DFT results

Within DFT-HSE06, the (100) surface plane of RbCuO2 (space group Cmcm, orthorhombic) (9.7 Å thick film) is found to have a surface energy of 0.21 J/m2.
Within DFT-HSE06, the (001) surface plane of Mg5ZnGa6 (space group Immm, orthorhombic) (6.3 Å thick film) (remark: doubtful: it includes the strain energy of another functional's geometry) is found to have a surface energy of 0.72 J/m2.
Within DFT-PBEsol, the (11-20) surface of CaCuAs (space group P-6m2) (4.1 Å film) is found to have a surface energy of 1.08 J/m2.
Within r2SCAN+rVV10, the (11-20) surface plane of SrSnS3 (space group R-3, rhombohedral) (6.8 Å thick film) is found to have a surface energy of 0.44 J/m2.
The (100) surface plane of GaB2As2Sb (space group Imm2, orthorhombic) (3.5 Å thick film) was studied in PET-MAD-S 1.6 (machine-learned potential), where its surface energy equals 0.66 J/m2.
The (100) surface plane of InAlO3 (space group Pnma, orthorhombic) (7.9 Å thick film) was studied in HISS+SOC (remark: doubtful: it includes the strain energy of another functional's geometry), where its surface energy equals 1.65 J/m2.
Within BEEF-vdW, the (11-20) surface of Li2BaSrBi2 (space group P-3m1) (9.9 Å film) (remark: doubtful: it includes the strain energy of another functional's geometry) is found to have a surface energy of 0.56 J/m2.
Within rev-vdW-DF2, the (100) surface of MoPd3 (space group I4/mmm) (7.7 Å film) (remark: doubtful: it includes the strain energy of another functional's geometry) is found to have a surface energy of 2.37 J/m2.
The (110) surface plane of V3Ir (space group Fm-3m, cubic) (4.2 Å thick film) was studied in GAM (remark: doubtful: it includes the strain energy of another functional's geometry), where its surface energy equals 3.04 J/m2.
The (010) surface plane of La3Pd3Ge (space group Imm2, orthorhombic) (10.8 Å thick film) was studied in r2SCAN+SOC (remark: doubtful: it includes the strain energy of another functional's geometry), where its surface energy equals 1.09 J/m2.
Within BLYP, the (101) surface plane of RuNi2Al3 (space group P4/mmm, tetragonal) (11.2 Å thick film) (remark: doubtful: it includes the strain energy of another functional's geometry) is found to have a surface energy of 1.89 J/m2.
The (001) surface plane of MgSi2O5 (space group Cmcm, orthorhombic) (4.8 Å thick film) was studied in DFT-PBEsol, where its surface energy equals 1.11 J/m2.
Within DFT-r2SCAN, the (11-20) surface plane of FrRhF6 (space group R-3, rhombohedral) (12.0 Å thick film) is found to have a surface energy of 0.09 J/m2.
The (100) surface plane of Cd4SnS5 (space group I4/mmm, tetragonal) (7.7 Å thick film) was studied in DFT-PBEsol, where its surface energy equals 0.52 J/m2.
The (10-10) surface plane of Sc6FeSe2 (space group P-62m, hexagonal) (12.7 Å thick film) was studied in DFT-HSE06 (remark: doubtful: it includes the strain energy of another functional's geometry), where its surface energy equals 0.52 J/m2.
Within MACE-MPA-0 (machine-learned potential), the (10-10) surface plane of Ca4Pt3Ag (space group R-3m, rhombohedral) (7.1 Å thick film) is found to have a surface energy of 0.76 J/m2.